Formula	Space group	Theory	Result	lab value
Hg₂NbCl₇	#119	r2SCAN+rVV10	density 4.66 g/cm³; energy above competing phases 51 meV/atom; cohesive energy 2.94 eV/atom	-
TaNbSe₂Cl₂	#31	r²SCAN	density 6.33 g/cm³; energy above competing phases 51 meV/atom; cohesive energy 4.86 eV/atom	-
BaSb₂Te	#123	GGA-PBEsol	density 7.05 g/cm³; states at Fermi level 0.64 per eV per atom	-
Ac₂IrTl₄In₄	#123	r²SCAN	density 10.55 g/cm³; energy above competing phases 5 meV/atom; cohesive energy 3.33 eV/atom; states at Fermi level 0.38 per eV per atom	-
YAlSi2	P-3m1	GGA-PBEsol	density 3.73 g/cm³; states at Fermi level 0.28 per eV per atom	-
In₂TaCl₆	#139	r2SCAN+rVV10	density 4.37 g/cm³; energy above competing phases 46 meV/atom; cohesive energy 3.74 eV/atom	-
Cd(IO₃)₂	#1	GGA-PBEsol	density 5.53 g/cm³	Cd(IO3)2 (phase not stated): density 6.43 g/cm³ (298 K)
CuTe	#216	r²SCAN	density 6.37 g/cm³; cohesive energy 3.14 eV/atom; states at Fermi level 0.74 per eV per atom	CuTe (Pmmn): density 7.1 g/cm³, cohesive energy 578 kJ/mol (heats of formation)